Crystal & Symmetry & Functional & Remark & Result \\
\hline
Ba2PdHfO6 & Fm-3m & r2SCAN & - & rms displacement of Hf along one axis at 0 K 2.6 pm; rms displacement of Hf along one axis at 300 K 5.2 pm \\
breyite (CaSiO3) & P-1 & r2SCAN & - & rms displacement of O along one axis at 0 K 5.7 pm; rms displacement of O along one axis at 300 K 9.0 pm; rms displacement of Si along one axis at 0 K 4.2 pm; rms displacement of Si along one axis at 300 K 7.2 pm; rms displacement of Ca along one axis at 0 K 4.9 pm; rms displacement of Ca along one axis at 300 K 8.8 pm \\
PKU-5 (Al4B6O15) & - & r2SCAN & - & rms displacement of B along one axis at 0 K 5.1 pm; rms displacement of B along one axis at 300 K 6.8 pm; rms displacement of O along one axis at 0 K 5.1 pm; rms displacement of O along one axis at 300 K 7.2 pm; rms displacement of Al along one axis at 0 K 4.2 pm; rms displacement of Al along one axis at 300 K 6.0 pm \\
kesterite Ag$_2$ZnSnTe$_4$ & - & r2SCAN & - & rms displacement of Zn along one axis at 0 K 5.2 pm; rms displacement of Zn along one axis at 300 K 14.3 pm; rms displacement of Ag along one axis at 0 K 5.4 pm; rms displacement of Ag along one axis at 300 K 17.6 pm; rms displacement of Sn along one axis at 0 K 4.1 pm; rms displacement of Sn along one axis at 300 K 11.9 pm \\
Ga$_4$GeSb$_2$Se & I$\bar{4}$2m & r2SCAN & - & rms displacement of Ga along one axis at 0 K 4.5 pm; rms displacement of Ga along one axis at 300 K 10.5 pm; rms displacement of Ge along one axis at 0 K 4.3 pm; rms displacement of Ge along one axis at 300 K 9.9 pm; rms displacement of Se along one axis at 0 K 4.2 pm; rms displacement of Se along one axis at 300 K 9.2 pm \\
wurtzite ZnSe & - & r2SCAN & - & rms displacement of Zn along one axis at 0 K 4.8 pm; rms displacement of Zn along one axis at 300 K 11.2 pm; rms displacement of Se along one axis at 0 K 4.2 pm; rms displacement of Se along one axis at 300 K 9.7 pm \\
InGe$_2$TaO$_8$ & I$\bar{4}$m2 & r2SCAN & - & rms displacement of Ta along one axis at 0 K 2.5 pm; rms displacement of Ta along one axis at 300 K 5.0 pm \\
orthorhombic antiperovskite Sr$_3$SiO & - & r2SCAN & - & rms displacement of O along one axis at 0 K 6.1 pm; rms displacement of O along one axis at 300 K 9.1 pm; rms displacement of Si along one axis at 0 K 6.0 pm; rms displacement of Si along one axis at 300 K 10.9 pm; rms displacement of Sr along one axis at 0 K 4.6 pm; rms displacement of Sr along one axis at 300 K 11.1 pm \\
chalcopyrite CdSiAs2 & I-42d & r2SCAN & - & rms displacement of Si along one axis at 0 K 4.9 pm; rms displacement of Si along one axis at 300 K 8.9 pm; rms displacement of As along one axis at 0 K 4.2 pm; rms displacement of As along one axis at 300 K 9.5 pm; rms displacement of Cd along one axis at 0 K 4.5 pm; rms displacement of Cd along one axis at 300 K 12.2 pm \\
CuBe$_2$GaSe$_4$ & I$\bar{4}$2m & r2SCAN & - & rms displacement of Se along one axis at 0 K 4.0 pm; rms displacement of Se along one axis at 300 K 8.2 pm \\
Sn$_2$P$_2$S$_6$ & Pc & r2SCAN & - & rms displacement of P along one axis at 0 K 4.9 pm; rms displacement of P along one axis at 300 K 11.4 pm; rms displacement of S along one axis at 0 K 5.8 pm; rms displacement of S along one axis at 300 K 13.5 pm; rms displacement of Sn along one axis at 0 K 5.0 pm; rms displacement of Sn along one axis at 300 K 15.6 pm \\
CuInGa4Se8 & P-42m & r2SCAN & - & rms displacement of Cu along one axis at 0 K 5.3 pm; rms displacement of Cu along one axis at 300 K 13.1 pm; rms displacement of Ga along one axis at 0 K 4.4 pm; rms displacement of Ga along one axis at 300 K 10.3 pm; rms displacement of Se along one axis at 0 K 4.3 pm; rms displacement of Se along one axis at 300 K 10.1 pm \\
HfZr$_3$O$_8$ & P1 & r2SCAN & - & rms displacement of O along one axis at 0 K 5.3 pm; rms displacement of O along one axis at 300 K 7.1 pm; rms displacement of Zr along one axis at 0 K 3.2 pm; rms displacement of Zr along one axis at 300 K 5.7 pm; rms displacement of Hf along one axis at 0 K 2.7 pm; rms displacement of Hf along one axis at 300 K 5.5 pm \\
MgGeO$_3$ ilmenite & - & r2SCAN & - & rms displacement of O along one axis at 0 K 4.9 pm; rms displacement of O along one axis at 300 K 6.4 pm; rms displacement of Mg along one axis at 0 K 4.8 pm; rms displacement of Mg along one axis at 300 K 6.7 pm; rms displacement of Ge along one axis at 0 K 3.2 pm; rms displacement of Ge along one axis at 300 K 5.3 pm \\
perovskite YGaO$_3$ & - & r2SCAN & - & rms displacement of O along one axis at 0 K 5.3 pm; rms displacement of O along one axis at 300 K 7.2 pm; rms displacement of Ga along one axis at 0 K 3.5 pm; rms displacement of Ga along one axis at 300 K 5.8 pm; rms displacement of Y along one axis at 0 K 3.5 pm; rms displacement of Y along one axis at 300 K 6.5 pm \\
Pr$_2$(C$_2$O$_4$)(HPO$_3$)$_2$·4H$_2$O & P$\bar{1}$ & r2SCAN & The zero-point shift is larger than 1.5 eV, far beyond any that we have tested, so it's doubtful; By 300 K the gap moves by over half of itself, which is too much for a theory of second order & rms displacement of P along one axis at 0 K 4.7 pm; rms displacement of P along one axis at 300 K 10.2 pm; rms displacement of Pr along one axis at 0 K 3.4 pm; rms displacement of Pr along one axis at 300 K 9.0 pm \\
CdZnTe2 & P-4m2 & r2SCAN & - & rms displacement of Zn along one axis at 0 K 5.1 pm; rms displacement of Zn along one axis at 300 K 13.4 pm; rms displacement of Cd along one axis at 0 K 4.7 pm; rms displacement of Cd along one axis at 300 K 14.1 pm; rms displacement of Te along one axis at 0 K 4.1 pm; rms displacement of Te along one axis at 300 K 11.8 pm \\
NbO$_2$ & P2$_1$/c & r2SCAN & - & rms displacement of O along one axis at 0 K 5.6 pm; rms displacement of O along one axis at 300 K 7.8 pm; rms displacement of Nb along one axis at 0 K 3.1 pm; rms displacement of Nb along one axis at 300 K 5.7 pm \\
CaCu$_2$S$_2$ & P$\bar{3}$m1 & r2SCAN & - & rms displacement of S along one axis at 0 K 5.0 pm; rms displacement of S along one axis at 300 K 8.6 pm; rms displacement of Ca along one axis at 0 K 5.0 pm; rms displacement of Ca along one axis at 300 K 8.9 pm; rms displacement of Cu along one axis at 0 K 5.5 pm; rms displacement of Cu along one axis at 300 K 12.6 pm \\
β-Sr$_2$SiO$_4$ & - & r2SCAN & - & rms displacement of O along one axis at 0 K 6.1 pm; rms displacement of O along one axis at 300 K 10.0 pm; rms displacement of Si along one axis at 0 K 4.1 pm; rms displacement of Si along one axis at 300 K 6.8 pm; rms displacement of Sr along one axis at 0 K 4.1 pm; rms displacement of Sr along one axis at 300 K 8.7 pm \\
3R-MoS$_2$ & - & r2SCAN & - & rms displacement of S along one axis at 0 K 4.4 pm; rms displacement of S along one axis at 300 K 7.5 pm; rms displacement of Mo along one axis at 0 K 3.1 pm; rms displacement of Mo along one axis at 300 K 6.5 pm \\
AgCdGaTe3 & Cm & r2SCAN & - & rms displacement of Ga along one axis at 0 K 4.8 pm; rms displacement of Ga along one axis at 300 K 13.2 pm; rms displacement of Ag along one axis at 0 K 5.4 pm; rms displacement of Ag along one axis at 300 K 18.3 pm; rms displacement of Cd along one axis at 0 K 5.0 pm; rms displacement of Cd along one axis at 300 K 16.3 pm \\
Ba2(BO3)I & P-3m1 & r2SCAN & - & rms displacement of B along one axis at 0 K 5.5 pm; rms displacement of B along one axis at 300 K 9.4 pm; rms displacement of O along one axis at 0 K 6.4 pm; rms displacement of O along one axis at 300 K 11.3 pm; rms displacement of I along one axis at 0 K 4.7 pm; rms displacement of I along one axis at 300 K 13.1 pm \\
BaTi4O9 & Pmmn & r2SCAN & - & rms displacement of O along one axis at 0 K 5.8 pm; rms displacement of O along one axis at 300 K 9.0 pm; rms displacement of Ti along one axis at 0 K 3.9 pm; rms displacement of Ti along one axis at 300 K 7.0 pm; rms displacement of Ba along one axis at 0 K 4.5 pm; rms displacement of Ba along one axis at 300 K 12.5 pm \\